DFT results

Formula & Symmetry & System & Method & Remark & Result \\
\hline
dehydrated amorphous SiO2 surface exposing strained silicon atoms and bearing 1.4 free OH groups per square nanometer & - & Si atom (bonded to 3 H and N; one of 3 alike) of intact adsorbed trisilylamine, coverage 0.69 per nm² & r²SCAN+rVV10 & one small patch, and a learned potential made the glass; the surface is metastable, as it has a lower form; at best metastable, as a reacted form is lower & d_min(Si–H) 1.47 Å; maximum Si–H bond length 1.48 Å; d_Si-N 1.82 Å; Δz above the uppermost heavy atom of the adsorbate-free surface 0.3 Å \\
C2 adsorbed on Mo(110) & - & - & rev-vdW-DF2 & this method missed its lab check & formation energy referenced to gas-phase CH4 and H2 1.60 eV \\
Cl on a Co site at the Σ5 (310)[001] symmetric tilt grain boundary of CaF2-type CoSi2 & - & one solute atom per 0.89 nm² & RPBE & not checked against measurements; the host has moments that may be an artifact; the fracture surfaces are metastable & Δ(2γ_int) per solute atom in the Rice-Wang model, solute in the as-cleaved position (negative = embrittling) -4.58 eV \\
initially bare Si0.5Ge0.5(100), with buckled dimers (p(2×2)), after adsorbing 13.1 F per nm² & - & removal of one surface atom as GeF(g), 1.23 nm² cell & rev-vdW-DF2//r²SCAN+rVV10 & not checked against measurements; a rebuilt layer, which a real surface needn't reach; an upper bound; one random arrangement of the alloy & lowest removal energy found among the sites, with any ligands supplied by the surface 3.45 eV \\
dissociative attachment of a free electron to an isolated WI molecule to form W⁻ and I & - & - & r²SCAN-D4//ωB97X-D3(BJ) & not checked against measurements; includes a large, rough spin-orbit shift & thermodynamic threshold energy at 0 K 2.21 eV \\
dissociative ionization of gaseous Nb(SH)3 to Nb(SH)2⁺ + SH + 2e⁻ by electron impact & - & - & CCSD(T)//ωB97X-D3(BJ) & not checked against measurements; the neutral has a lower form & thermodynamic threshold energy at 0 K 10.87 eV \\
clean TiN(100) & - & reaction Mo(NtBu)2(NMe2)2 → Mo(NtBu)2(NMe2)* + NMe2* (Mo(NtBu)2(NMe2)2 = bis(tert-butylimido)bis(dimethylamido)molybdenum) at a full inhibitor layer of pyridine (bound by pyridine → C5H4N* + ½ H2; 4.5 per nm²), 1.78 nm² cell, gas at 10 Pa & transition-state theory on optB88-vdW//r²SCAN+rVV10 & not checked against measurements; a structure isn't fully relaxed; from a constrained structure, not a true saddle; with estimated vibrations & Arrhenius activation energy of the surface reaction starting from the adsorbed state at 250 °C 4.11 eV; log k (base 10, k in s⁻¹) for the surface reaction from the adsorbed state at 250 °C -31.0; log10 of the reactive sticking coefficient at 250 °C -42.6 \\
Cu (111), bare & - & reaction Hf(MeCp)2Me(OMe) → Hf(MeCp)2(OMe)* + Me* (Hf(MeCp)2Me(OMe) = methoxo(methyl)bis(methylcyclopentadienyl)hafnium) at a full inhibitor layer of butylphosphonic acid (bound by BuPO3H2 → PC4H10O3* + ½ H2; 5.4 per nm²), 1.48 nm² cell & optB88-vdW//r²SCAN+rVV10 & not checked against measurements; a surface atom is drawn up, over an unknown barrier; from a constrained structure, not a true saddle; the inhibitors move aside, over an unknown barrier; the top may be a constrained point on the way into the layer & energy of the transition state with respect to the separated reactants 2.21 eV; change in transition-state energy due to the inhibitor (inhibited − uninhibited, most favorable site on each) 2.61 eV \\
Si(100)-(2×1):OH,H (1 OH + 1 H per dimer, all OH on one side of the row) & - & reaction O-H* + InMe3 → O-InMe2* + CH4 (first ligand exchange), 1.18 nm² cell & transition-state theory on HSE06-D3(BJ)//r²SCAN+rVV10 with a ωB97M-V cluster correction & r2SCAN+rVV10 missed its lab check on barriers & log10 of the number of barrier crossings per second per free site from the gas at 1 Torr and 100 °C 3.4; log10 of the number of barrier crossings per second per free site from the gas at 1 Torr and 200 °C 2.9; log10 of the number of barrier crossings per second per free site from the gas at 1 Torr and 300 °C 2.5; log10 of the number of barrier crossings per second per free site from the gas at 1 Torr and 400 °C 2.3; log10 k for the surface reaction of the adsorbed reactant (k in s⁻¹, 100 °C) 4.7; log10 k for the surface reaction of the adsorbed reactant (k in s⁻¹, 200 °C) 6.7 \\
hexagonal ZnO (P63mc) with Ta substituting for 2.78% of the Zn atoms (1.2×10²¹ cm⁻³) & - & periodic array of neutral dopants, at the undoped r2SCAN lattice, site symmetry 3m, no spin-orbit coupling & LAK on r²SCAN geometries & not checked against measurements; its carriers are neither clearly free nor bound & calculated centre of gravity of the impurity band in the band gap above the top of the valence band 1.37 eV; calculated lower edge of the in-gap impurity band relative to the VBM 0.89 eV; calculated top of the impurity band in the band gap, measured from the valence band maximum 1.49 eV; fractional occupancy f of the in-gap impurity band 100 %; Ta contribution to the impurity band in the band gap 3 %; percentage of the dopant-induced band in the gap residing on the atoms next to tantalum 2 % \\
clean InP(110) & - & C atom (bonded to 3 H and O) of intact adsorbed MeOH, coverage 0.68 per nm² & r²SCAN on r²SCAN+rVV10 geometries & - & atoms-in-molecules (AIM) charge on C in the ground state 0.43 e; final-state Bader charge of C, including the core-hole charge -0.60 e; extra electrons in the adsorbate's Bader volumes with the core hole relative to the ground state (overestimate of charge transfer) 0.19 \\
CH3N* → CH3* + N* on C49 TiSi2(021) (Si-terminated, a < c < b setting) & - & - & rev-vdW-DF2 & - & C–N distance in the transition state, breaking bond 2.07 Å; magnitude of the TS imaginary frequency with the slab atoms held fixed 561 cm-1; q_ads(TS), net Bader charge -1.83 e; zero-point energy correction to the forward activation energy -0.12 eV \\
Mg3In & P63/mmc & r2SCAN structure & HSE06 + Boltzmann transport with a constant mean free path & the same calculation in r2SCAN missed its lab check; the mean Hall coefficient's sign depends on the scattering that is assumed & ordinary RH at 295 K (H ∥ a, low-field limit, negative if electron-like) -1.01 ×10⁻¹⁰ m³/C; low-field ordinary Hall coeff. (295 K, B ∥ c, n-type negative) -3.27 ×10⁻¹⁰ m³/C; ordinary Hall coefficient R0 in the weak-field limit at 295 K, averaged over directions (negative for electron-like carriers) -1.76 ×10⁻¹⁰ m³/C \\
AlH2Br adsorbed on Al-terminated Al3Ti(110) & - & - & detailed balance with unit sticking on RPBE//rev-vdW-DF2 & the same calculation in rev-vdW-DF2 missed its lab check on binding energies & log10 of the desorption rate constant in s⁻¹ at 200 °C 2.5; log10 of the desorption rate constant in s⁻¹ at 300 °C 5.0; log10 of the desorption rate constant in s⁻¹ at 400 °C 6.8 \\
Sn-doped orthorhombic Pbcn ZrO2 with 18.8% of cation sites doped & - & stress-free, one quasi-random Zr26Sn6O64 cell & HSE06 on r²SCAN+rVV10 geometries & not checked against measurements & calculated band gap (counting any defect levels) 5.60 eV \\
transition state of the gas-phase reaction Si(CH3)2(N(CH3)2)2 + Si(OCH3)(OSiH3)3 → Si(CH3)2(N(CH3)2)(OSi(OSiH3)3) + N(CH3)3 & - & singlet path; second reactant: a molecular model of a methoxy group; surface modeled: silica & ωB97X-D3(BJ) & - & interatomic distance R(Si-N) of the cleaving bond 1.83 Å; order of the breaking silicon-nitrogen bond from Mayer analysis 0.74; interatomic distance R(C-O) of the cleaving bond 1.99 Å; order of the breaking carbon-oxygen bond from Mayer analysis 0.34; d(Si–O) of the forming bond 2.46 Å; Mayer bond order between the bond-forming Si and O atoms 0.14 \\
a-HfO2 with an OH site density of 6.7 sites/nm² & - & reaction Hf(NMe2)4 → HfC8H24N4(H)* (in which the surface's O-H bond parts, with what it took from the surface in brackets; Hf(NMe2)4 = tetrakis(dimethylamido)hafnium) at a full inhibitor layer of butanethiol (bound by BuSH + OH* → C4H9S* + H2O; 3.3 per nm²), less one molecule per cell,, 1.19 nm² cell & HSE06-D3(BJ)//r²SCAN+rVV10 & not checked against measurements; one patch of a glass that a learned potential made & adsorbed-product state energy with respect to the isolated reactants -2.03 eV \\
low-density a-InGaZnO4 model with ρ = 5.24 g·cm⁻³ & - & O atom (neighbours Ga at 2.01 Å (which has 5 O), Zn at 2.07 Å (5 O), In at 2.16 Å (4 O), In at 2.35 Å (6 O); 2.1 Å from the defect) at an O vacancy (charge +1; the missing O was bonded to 2 In and 1 Ga; nearest metals In at 1.9 Å, In at 2.0 Å, Ga at 2.1 Å, Ga at 2.9 Å and In at 3.5 Å) & LAK on r²SCAN geometries & not checked against measurements; a learned potential made the glass; this form is never the stable one in HSE06 & isotropic component of the ¹⁷O hyperfine tensor -89.0 MHz; principal ¹⁷O hyperfine coupling constant of smallest magnitude -73.0 MHz; ¹⁷O HFC tensor principal value of intermediate magnitude -74.0 MHz; ¹⁷O hyperfine principal value (largest in magnitude) -119 MHz \\
CH3C(CH2)(CH3)NH2 adsorbate on Rh(111) & - & - & r²SCAN+rVV10//rev-vdW-DF2 & the same calculation in rev-vdW-DF2 missed its lab check; the slab's lower magnetic state isn't used & ΔEf (vs. CH4(g), NH3(g), H2(g)) 1.78 eV \\
the reaction CH3OH* + O* → CH3O* + OH* on Ru(0001) precovered with 11.8 O per nm² & - & 1.02 nm² cell & harmonic transition-state theory on RPBE//rev-vdW-DF2 & - & log10 of the forward reaction rate per site in s⁻¹ at unit coverages and 200 °C 6.7; log10 of the forward reaction rate per site in s⁻¹ at unit coverages and 300 °C 7.7; log10 of the forward reaction rate per site in s⁻¹ at unit coverages and 400 °C 8.4; log10 of the reverse reaction rate per site in s⁻¹ at unit coverages and 300 °C 8.3 \\
free pair of neutral argon and copper atoms & - & lowest electronic state found, relative to the separate atoms & scalar-relativistic ωB97M-V & not checked against measurements & two-body interaction energy at 0.2 Å separation 9823.8 eV; two-body interaction energy at 0.25 Å separation 6100.6 eV; two-body interaction energy at 0.3 Å separation 3927.9 eV; two-body interaction energy at 0.35 Å separation 2637.6 eV; two-body interaction energy at 0.4 Å separation 1850.4 eV; two-body interaction energy at 0.45 Å separation 1349.5 eV \\
the gas-phase reaction Ti(GeH3)(NMe2)3 → Ti(NMe2)3 + GeH3 & - & - & a collision-limit estimate on ωB97M(2)//PBE0-D3(BJ) & not checked against measurements & upper-bound log10 k(p→∞) at 200 °C, with k in s⁻¹ -9.9; upper-bound log10 k(p→∞) at 300 °C, with k in s⁻¹ -4.9; upper-bound log10 k(p→∞) at 400 °C, with k in s⁻¹ -1.5 \\
gas-phase dissociation SiH2(NEtMe)⁻ → SiH(NEtMe) + H⁻ & - & - & ωB97M-V//ωB97X-D3(BJ) & not checked against measurements & ΔE_diss(0 K) 2.46 eV \\
W on the Al sublattice at the Σ5 (310)[001] symmetric tilt GB of Cu3Au-type Al3Sc & - & one solute atom per 1.06 nm² & DFT-PBEsol & not checked against measurements & minimum segregation energy over all sites, relative to a substitutional site in bulk Al3Sc (negative if bound) -1.41 eV \\